Computed values

TiBi2MgO6 (space group R3) ((0001)-plane biaxial strain: -0.8%) was studied in DFT (LDA), where its elastic strain energy equals 1.779 meV/atom and its direction-averaged in-plane stress σip (positive for tension) equals -2.682 GPa. A two-dimensional structure of NbHfSe4 (in-plane uniaxial ε = +1%, ⊥ shortest lattice translation, other dimensions kept constant) was studied in DFT-PBEsol, where its elastic strain energy equals 0.615 meV/atom and its in-plane uniaxial stress (+ tensile, − compressive) equals 0.695 N/m. Within PET-OMAD-S (machine-learned potential), AlIn5N6 (space group Cm) (uniaxial strain ε = +1.5% along [100]) is found to have an elastic strain energy of 1.629 meV/atom and an axial stress under uniaxial loading (tensile positive) of 2.371 GPa. Within CHGNet 0.3.0 (machine-learned potential), KLaTiO4 (space group P4/nmm) (+1% biaxial strain in the (001) plane) is found to have an elastic strain energy of 1.317 meV/atom and a direction-averaged in-plane stress σip (positive for tension) of 1.283 GPa. Within MACE-MPA-0 (machine-learned potential), GeSiN2O (space group P21) ((010)-plane biaxial strain: +0.75%) is found to have an elastic strain energy of 1.042 meV/atom and a direction-averaged in-plane stress σip (positive for tension) of 1.679 GPa. Within MACE-MPA-0 (machine-learned potential), iron monoboride (FeB) (space group Pnma) (uniaxial strain ε = -2.4% along [010]) is found to have an elastic strain energy of 3.865 meV/atom and an axial stress under uniaxial loading (tensile positive) of -6.559 GPa. Within DFT-PBE, barium ditelluride (BaTe2) (space group I4/mcm) ((001)-plane biaxial strain: -1%) is found to have an elastic strain energy of 1.460 meV/atom and a direction-averaged in-plane stress σip (positive for tension) of -0.600 GPa. Within DFT (LDA), Sn2NiCu2Ag3 (space group Pmm2) ((010)-plane biaxial strain: -1.5%) (remark: doubtful) is found to have an elastic strain energy of 3.753 meV/atom. Within PET-OMat-S+D3(BJ) (machine-learned potential), Sb4S3Te3 (space group C2/m) ((001)-plane biaxial strain: +2%) is found to have an elastic strain energy of 3.845 meV/atom and a direction-averaged in-plane stress σip (positive for tension) of 0.994 GPa. Within MACE-MPA-0 (machine-learned potential), Nb2CAs MAX phase (space group P63/mmc) ((0001)-plane biaxial strain: +0.75%) is found to have an elastic strain energy of 1.357 meV/atom and a direction-averaged in-plane stress σip (positive for tension) of 1.968 GPa. Ru5Rh (space group Pmm2) (+4.5% uniaxial strain along [100], other dimensions held) was studied in PET-OMAD-S (machine-learned potential), where its elastic strain energy equals 41.98 meV/atom and its axial stress under uniaxial loading (tensile positive) equals 20.95 GPa. Within rigid-ion Morse (force field), ZnMg3O4 (space group Pm-3m) (+2.25% shear deformation between [001] and [110]) is found to have an elastic strain energy of 1.626 meV/atom and a τ_shear of 2.462 GPa. Cs2AgSbCl6 double perovskite (space group Fm-3m) (+1.8% shear strain between [110] and [001]) was studied in TPSS, where its elastic strain energy equals 0.239 meV/atom and its τ_shear equals 0.142 GPa. beta-quartz silicon dioxide ((11-20)-plane biaxial strain: -0.8%) was studied in non-SCC DFTB (tight binding), where its elastic strain energy equals 1.123 meV/atom and its direction-averaged in-plane stress σip (positive for tension) equals -1.728 GPa. A two-dimensional structure of germanium monosulfide (GeS) (strained -3% along both in-plane axes) was studied in DFT-PBE, where its elastic strain energy equals 13.72 meV/atom and its average in-plane stress σ2D (+ tensile, − compressive) equals -1.783 N/m. Within DFT-PBEsol, SnHfO4 (space group P21/m) ((010)-plane biaxial strain: +0.5%) is found to have an elastic strain energy of 0.371 meV/atom and a direction-averaged in-plane stress σip (positive for tension) of 1.312 GPa. MoW3S3Se5 (space group Cm) ((100)-plane biaxial strain: +1.6%) was studied in PET-OMAD-S+D3(BJ) (machine-learned potential), where its elastic strain energy equals 7.543 meV/atom and its direction-averaged in-plane stress σip (positive for tension) equals 4.137 GPa. SnMgAs2 (space group R3m) (uniaxial strain ε = -4.5% along [0001]) was studied in MACE-MPA-0 (machine-learned potential), where its elastic strain energy equals 8.397 meV/atom and its axial stress under uniaxial loading (tensile positive) equals -2.085 GPa. Within DFT-PBE, SnHf2SiO8 (space group I-4m2) (biaxially strained by +3% in the (001) plane, cell otherwise fixed) is found to have an elastic strain energy of 26.05 meV/atom and a direction-averaged in-plane stress σip (positive for tension) of 10.49 GPa. NaGe2N3 (space group Cmc21) (-1.5% uniaxial strain along [010]) was studied in r²SCAN+D3(BJ)-ATM, where its elastic strain energy equals 1.845 meV/atom and its axial stress under uniaxial loading (tensile positive) equals -3.243 GPa. Within DFT-r2SCAN, GaSc4YN6 (space group Cmmm) ((010)-plane biaxial strain: +1.6%) is found to have an elastic strain energy of 6.934 meV/atom and a direction-averaged in-plane stress σip (positive for tension) of 5.687 GPa. ZnMgO2 (space group Pm) ((010)-plane biaxial strain: -1%) was studied in rigid-ion Morse (force field), where its elastic strain energy equals 0.906 meV/atom and its direction-averaged in-plane stress σip (positive for tension) equals -1.183 GPa. Within PET-OMAD-S+D3(BJ) (machine-learned potential), ZrPtS4 (space group C2/m) (+1.6% uniaxial strain along [001]) is found to have an elastic strain energy of 1.298 meV/atom and an axial stress under uniaxial loading (tensile positive) of 1.357 GPa. Within SevenNet-0 (machine-learned potential), InSc4B2N7 (space group Cm) ((001)-plane biaxial strain: +0.5%) is found to have an elastic strain energy of 0.390 meV/atom and a direction-averaged in-plane stress σip (positive for tension) of 1.040 GPa.